Calculated properties

When Sb4As2Te3Se (Cm, No. 8) is calculated with MACE-MPA-0 (machine-learned potential) (remark: doubtful: it includes the strain energy of another functional's geometry), the E_form is -0.08 eV per atom.

We ran r²SCAN on the lead fluoride PbF3 (Fm-3m, No. 225) and found that its E_form is -2.29 eV per atom.

When the platinum titanium silicide Pt4TiSi3 (Cmm2, No. 35) is calculated with r²SCAN (remark: doubtful: the cells may differ in a second way, such as a distortion that only some of them made, so their differences needn't come from the stated change), the E_form is -0.60 eV per atom.

We ran LDA on NbMoS2Se2 (Cm, No. 8) (remark: doubtful: it includes the strain energy of another functional's geometry) and found that its E_form is -0.98 eV per atom.

We ran SCAN on the Ta-Ag compound Ta7Ag (Im-3m, No. 229) and found that its E_form is 0.12 eV per atom.

When the zirconium tantalum tin selenide ZrTaSnSe6 (Cm, No. 8) is calculated with PET-OMat-S (machine-learned potential) (remark: doubtful: it includes the strain energy of another functional's geometry), the E_form is -0.80 eV per atom.

We ran LDA on the Y-Ni-Zn-Sn compound YNi4ZnSn2 (R-3m, No. 166) (remark: doubtful: it includes the strain energy of another functional's geometry) and found that its E_form is -0.32 eV per atom.

We ran MACE-MPA-0 (machine-learned potential) on the silver antimonide Ag8Sb (I4/mmm, No. 139) and found that its E_form is 0.01 eV per atom.

When Nb2TaVGe4Sb4 (I4mm) is calculated with LAK (remark: doubtful: it includes the strain energy of another functional's geometry), the E_form is -0.16 eV per atom.

When Ge3Te4 (R-3m, No. 166) is calculated with BEEF-vdW, the E_form is -0.03 eV per atom.

We ran SevenNet-l3i5 (machine-learned potential) on the Ti-Cu compound TiCu2 (Cmcm, No. 63) and found that its E_form is -0.13 eV per atom.

When the strontium magnesium arsenide SrMg2As2 (P-3m1, No. 164) is calculated with BEEF-vdW, the E_form is -0.96 eV per atom.

When the titanium tin sulfide Ti2SnS6 (P-31m, No. 162) is calculated with LAK (remark: doubtful: it includes the strain energy of another functional's geometry), the E_form is -1.11 eV per atom.

We ran MS-B86bl on the Zr-Sc-Pb compound Zr7ScPb8 (Cm, No. 8) (remark: doubtful: it includes the strain energy of another functional's geometry) and found that its E_form is -0.22 eV per atom.

We ran SevenNet-0+D3(BJ) (machine-learned potential) on the tin platinum sulfide Sn4PtS10 (C2/m, No. 12) and found that its E_form is -0.51 eV per atom.

When Cd5Pb3Sn2Se4Te6 (C2) is calculated with GGA-PBEsol, the E_form is -0.34 eV per atom.

We ran HSE06 on the indium bismuth telluride InBiTe2 (R3m, No. 160) and found that its E_form is -0.25 eV per atom.

When the Ti-Sn compound Ti2Sn (P63/mmc, No. 194) is calculated with PET-OMAD-S (machine-learned potential), the E_form is -0.41 eV per atom.

We ran vdW-DF-C09 on the Ti-Sn-Pb compound Ti12Sn3Pb (Imm2, No. 44) (remark: doubtful: it includes the strain energy of another functional's geometry) and found that its E_form is -0.27 eV per atom.

We ran SOGGA on Ta3Ni4 (I4/mmm) (remark: doubtful: it includes the strain energy of another functional's geometry) and found that its E_form is -0.28 eV per atom.

We ran PET-OMat-S (machine-learned potential) on the Pd-Cu-Zn compound Pd3CuZn (Cmcm, No. 63) and found that its E_form is -0.33 eV per atom.

When Zn3S2Se (Cmc21) is calculated with GGA-PBEsol, the E_form is -0.77 eV per atom.

When the Ba-Pt-In compound Ba2Pt2In (C2/c, No. 15) is calculated with r2SCAN+D3(BJ)-ATM (remark: doubtful: it includes the strain energy of another functional's geometry), the E_form is -0.85 eV per atom.

When the barium calcium magnesium selenide BaCa2MgSe4 (Cmcm, No. 63) is calculated with r²SCAN, the E_form is -2.09 eV per atom.